Q: What does r2SCAN on r2SCAN+rVV10 geometries give for a free-standing (001) film of 6 cation layers cut from θ (C2/m) Al2O3 (indexed on a 11.8 × 2.9 × 5.6 Å cell, 2×1 cell, with 1 × (O added as a peroxide) on each face per 34 Å² cell) (remark: not checked against measurements)?
A: The surface energy γ (mean of both faces, relative to the crystal and free O2 at 0 K) is 1.84 J m⁻², the energy relative to bulk corundum (α phase, R-3c) and isolated O<sub>2</sub> at 0 K is 382.0 meV per cation, the energy of the crystal that it was cut from relative to the bulk α (corundum, R-3c) phase is 54.6 meV per cation, the adsorption energy per O atom as peroxide, relative to the bare film and O<sub>2</sub> (negative if favorable) is -1.414 eV and the absolute value of the vacuum-level discontinuity across the film is 0.00 eV.

Q: What does HISS + transition-state theory with a kT/h prefactor give for a dangling bond of N3≡Ga• type near the Al<sub>0.25</sub>Ga<sub>0.75</sub>N(0001)/Al<sub>2</sub>O<sub>3</sub> interface (0.9 Å into the Al0.25Ga0.75N from interface 1, the Ga face, (0001), of Al0.25Ga0.75N against Al2O3, total charge 0, reaction: Ga• + H2O → Ga-OH + H) (remark: one path at one site in one model; the released atom ends up bonded, not free; not checked against measurements)?
A: The decadic logarithm of the ZPVE-corrected rate constant of the reverse reaction in s⁻¹ at 125 °C is 6.4 and the decadic logarithm of the ZPVE-corrected rate constant of the reverse reaction in s⁻¹ at 400 °C is 9.3.

Task: estimate the PBEsol ΔSCF on r2SCAN+rVV10 geometries result for a C atom (bonded to H, C and N; 4.3 Å above the adsorbate-free surface's top heavy atom) of intact adsorbed imidazole on adsorbate-free Cu(111) (adsorbed at an areal density of 1.14/nm²) (remark: its lab check passed, but had no case like this; the hole is probably overscreened in this small cell; a charge-transfer final state, so the main line may lie higher).
Answer: BE(C 1s) relative to the Fermi edge with single-line experimental calibration 286.23 eV

Q: What does rev-vdW-DF2//r2SCAN+rVV10 give for the reaction [C5H7O2]* + Hf(NEtMe)4 → NEtMe* + [C5H7O2]Hf(NEtMe)3* (Hf(NEtMe)4 = tetrakis(ethylmethylamido)hafnium) at a full inhibitor layer of acetylacetone (enol) (bound by Hacac + OH* → C5H7O2* + H2O; 3.3 per nm²), less one molecule per cell, on amorphous HfO<sub>2</sub> with 6.7 OH per 100 Å² of surface (1.19 nm² surface unit cell) (remark: not checked against measurements; crowded by its periodic images; from a constrained structure, not a true saddle; one patch of a glass that a learned potential made)?
A: The activation barrier from the adsorbed state is 2.44 eV.

Q: What does r2SCAN+rVV10 give for an unsupported w-GaN(11-20) film (P6_3mc, 3 cation layers) (pristine surface) (remark: not checked against measurements)?
A: The surface stress f along the 5.19 Å cell axis (f > 0 for tension) is -0.22 N/m, the surface stress f<sub>⊥</sub> (perpendicular to the 5.19 Å cell edge, positive for tension) is 0.09 N/m and the magnitude of the surface stress f<sub>xy</sub> (x along the 5.19 Å cell edge) is 0.00 N/m.

Task: estimate the optB88-vdW//rev-vdW-DF2 result for the elementary step *SiCl<sub>3</sub> → *SiCl<sub>2</sub> + *Cl on tetragonal-phase MoSi<sub>2</sub>(110) with mixed Mo/Si termination (remark: the same calculation in rev-vdW-DF2 missed its lab check).
Answer: E<sub>TS</sub> − E<sub>IS</sub>, with the adsorbed reactant as initial state 0.01 eV

Task: estimate the r2SCAN+rVV10 result for single Cu atom on freestanding pristine monolayer 1T-TiS<sub>2</sub> (activated state for permeation through the membrane).
Answer: distance from the sheet's mid-plane 0.00 angstrom, atoms-in-molecules (AIM) charge on Cu 0.34 e, Hirshfeld spin population of Cu, N↑ − N↓ 0.01 Bohr magnetons, net magnetic moment (spin) 1 Bohr magnetons, nearest-neighbour Cu–S distance 2.17 angstrom and nearest-neighbour Cu–Ti distance 2.40 angstrom

Q: What does optB88-vdW//r2SCAN+rVV10 give for MoCl5 adsorbed on a full inhibitor layer of butanoic acid (bound by nPrCOOH → C4H7O* + O* + ½ H2; 4.0 per nm²) on clean tungsten (110) surface (1.48 nm² surface unit cell) (remark: not checked against measurements)?
A: The energy change on adsorption of the intact molecule (negative if bound) is -1.37 eV.

Task: estimate the r2SCAN+rVV10 result for the etch step CH3F(g) → CH3 (on 1 O) + F (on 1 Mg) (CH3F breaking its C-F bond) on adsorbate-free MgO(100) (1.41 nm² supercell).
Answer: theoretical band gap of the thin slab before the reaction step, including surface states 4.07 eV, theoretical energy gap E<sub>g</sub> of the thin slab with its surface states at the transition state 2.42 eV and theoretical thin-slab band gap including surface states with the products adsorbed 4.11 eV

Task: estimate the LDA result for ZrO<sub>2</sub>:Mg (Pca2₁, 3.12% cation-site substitution, 1.56% of O sites vacant for charge balance) (Zr<sub>31</sub>MgO<sub>63</sub> SQS (one configuration), (111) film, in-plane strain -1% biaxial, single domain, long axis labelled 1, polarization axis labelled 3 with its sense taken from the fluorite parent) (remark: not checked against measurements).
Answer: piezoelectric constant e<sub>33</sub> -1.90 C m⁻², piezoelectric constant e<sub>31</sub> -0.89 C m⁻², piezoelectric constant e<sub>32</sub> -1.73 C m⁻², piezoelectric constant e<sub>15</sub> -0.14 C m⁻² and piezoelectric constant e<sub>24</sub> 0.77 C m⁻²

Task: estimate the HSE06 on r2SCAN geometries result for the inversion domain boundary of the type IDB* on (10-10) in boron nitride in P6<sub>3</sub>mc (with a periodicity of 31 Å) (remark: not checked against measurements).
Answer: theoretical BGN 0.009 eV, valence-band offset relative to the perfect crystal (positive when the edge is higher) 0.005 eV, CBM shift relative to the perfect crystal -0.004 eV and theoretical band gap of the perfect crystal 6.521 eV

Task: estimate the HSE06 on r2SCAN geometries result for an O atom (bonded to 1 In, 1 Ga and 1 Zn; to 2 In, 1 Ga and 1 Zn without the defect; 3.19 Å from the defect) at an O vacancy (charge +2; the missing O was bonded to 2 In and 2 Zn; nearest metals Zn at 2.3 Å, In at 2.5 Å, Zn at 2.6 Å, In at 3.1 Å and In at 3.3 Å) in amorphous indium gallium zinc oxide with an atomic ratio of In:Ga:Zn = 4:2:3 (remark: such values missed their lab check; a learned potential made the glass).
Answer: ¹⁷O quadrupole coupling C_Q (eQV_zz/h) 5.81 MHz

Q: What does r²SCAN give for Mg on Ru's site at the antiphase boundary on (110) in ruthenium aluminide in Pm-3m (R = 1/2[1-11], after in-plane sliding away from the ideal structure) (remark: not checked against measurements)?
A: The E<sub>seg</sub> at the site nearest the fault plane, negative for binding is 0.233 eV and the E<sub>seg</sub> at the most stable site near the fault, negative for binding is -0.002 eV.

Task: estimate the transition-state theory on ωB97M-V//r2SCAN+rVV10 result for the reaction O-H* + Hf(OtBu)4 → O-Hf(OtBu)3* + tBuOH (Hf(OtBu)4 = tetrakis(tert-butoxo)hafnium) on amorphous Ta<sub>2</sub>O<sub>5</sub> with 4.7 OH per 100 Å² of surface (in-plane cell area 1.27 nm², pressure of the gas 10 Pa) (remark: r2SCAN+rVV10 missed its lab check on sticking probabilities; a higher saddle may lie on the way; a lower path may exist; crowded by its periodic images; one patch of a glass that a learned potential made; the slab has a lower form).
Answer: log10(r<sub>net</sub> / s⁻¹) per site at 150 °C, competing reactions neglected 4.0, log10(r<sub>net</sub> / s⁻¹) per site at 250 °C, competing reactions neglected 4.0, log10(r<sub>net</sub> / s⁻¹) per site at 350 °C, competing reactions neglected 4.0 and log10(r<sub>net</sub> / s⁻¹) per site at 450 °C, competing reactions neglected 4.0

Task: estimate the GGA-PBEsol result for tetragonal (P42/nmc) Hf0.5Zr0.5O2 with Gd on 3.12% of the cation sites, Ga on 3.12% of the cation sites and compensating vacancies on 1.56% of the O sites (stress-free, one quasi-random Hf15Zr15GdGaO63 cell) (remark: not checked against measurements; the tetragonal cell is distorted, and is tetragonal only on average).
Answer: one third of the trace of the optical dielectric tensor 5.28

Task: estimate the r²SCAN result for SrAg<sub>4</sub>Sb<sub>2</sub> in R-3m (at the r2SCAN equilibrium geometry).
Answer: G/A (ballistic) across (0001) 0.0971 ×10¹⁵ S/m², G/A (ballistic) across (10-10) 0.119 ×10¹⁵ S/m², G/A (ballistic) across (11-20) 0.119 ×10¹⁵ S/m² and G/A (ballistic) across (10-11) 0.120 ×10¹⁵ S/m²

Task: estimate the GGA-PBEsol result for Ni substituting for Si at the coincidence interface of Pnma NiSi(010) with Ta-terminated WC-type TaN(0001) (1 antisite/1.42 nm², 5:19 surface-cell match, twist angle 7.4°, strain in TaN of 3.5% and -3%) (remark: the same calculation in r2SCAN missed its lab check; an idealized interface, with no sites tried inside the TaN; the conductor would break within itself first).
Answer: Rice–Wang change in the work of separation per antisite atom on the NiSi fracture surface (negative if embrittling) 0.10 eV

Task: estimate the r²SCAN result for Cu at the coincidence interface of Rh(111) with N-terminated TiN(111) (one solute atom per 1.00 nm², matched at 16:13 surface cells, rotated by 13.9°, TiN strained by -0.4% and -0.4%) (remark: not checked against measurements; an idealized interface, with no sites tried inside the TiN; the host has moments that may be an artifact).
Answer: fracture-surface segregation energy of a solute in Rh, from a bulk substitutional site to the Rh fracture surface, negative if bound -0.38 eV

Q: What does harmonic transition-state theory on optB88-vdW//rev-vdW-DF2 give for MoO(NH<sub>3</sub>)Cl<sub>4</sub>* → MoO(HCl)(NH<sub>2</sub>)Cl<sub>3</sub>* on the Mo/N-terminated β-Mo<sub>2</sub>N(001) surface (remark: the same calculation in rev-vdW-DF2 missed its lab check on barriers; a lower minimum than the products' lies just after the saddle)?
A: The log10 of the reverse rate constant in s⁻¹ at 300 °C is 10.2.

Q: What does ωB97M-V//ωB97X-D3(BJ) give for cleavage of the SiOCl–OH bond in gas-phase SiOCl(OH) (remark: not checked against measurements)?
A: The bond dissociation energy D_0 is 5.25 eV.

Task: estimate the HSE06-D3(BJ)//r2SCAN+rVV10 with a CCSD(T) cluster correction result for the etch step (*O)SiF3 + HCl(g) + H2O(g) → *OH + H2O(g) + SiClF3(g) (HCl breaking the last Si-O back bond, with H2O as the proton's relay; once the site has reacted with 1 HF) on OH-terminated α-quartz SiO<sub>2</sub>(0001) (geminal silanols, 9.7 OH/nm²) (1.44 nm² supercell) (remark: r2SCAN+rVV10 missed its lab check on barriers; a better way to the gas may need less; a proton is already shared or passed in the adsorbed state).
Answer: largest forward energy span between any two states of the reaction profile, including desorption 1.56 eV

Task: estimate the HSE06-D3(BJ)//r2SCAN+rVV10 result for the ligand transfer F* + Hhfac → hfac* + HF, which hands hfac to a top Zn atom (originally bonded to 5 F) on (110) facet of ZnF<sub>2</sub> (surface unit cell of 1.65 nm²) (remark: not checked against measurements).
Answer: adsorption energy before reaction (negative if bound) -1.05 eV and ΔE (separated reactants → separated products, most stable surface structure found) -0.39 eV

Q: What does HSE give for Ga-site Mn in IGZO in P2/m (Ga and Zn ordered in rows, charge +2, spin 1, about Cs symmetry, nucleus: O with 1 Mn at 1.67 Å and 2 Zn at 2.12 Å, 1.67 Å from the atom with the most spin)?
A: The isotropic part of the ¹⁷O hyperfine tensor is -4.04 MHz, the ¹⁷O axial hyperfine parameter b with A∥ = a + 2b is -13.2 MHz, the ¹⁷O nuclear quadrupole coupling e²Qq/h is 7.33 MHz, the EFG asymmetry (V<sub>xx</sub> − V<sub>yy</sub>)/V<sub>zz</sub> is 0.58, the Voronoi atomic spin population ρ is -0.020 electrons and the atomic p spin population ρ<sub>p</sub> (PAW sphere) is -0.033 electrons.

Q: What does CCSD(T)//ωB97X-D3(BJ) give for the ionizing collision of an electron with a free WOF<sub>4</sub> molecule producing WF<sub>4</sub> + O⁺ + 2e (remark: not checked against measurements)?
A: The thermochemical onset at 0 K is 20.63 eV.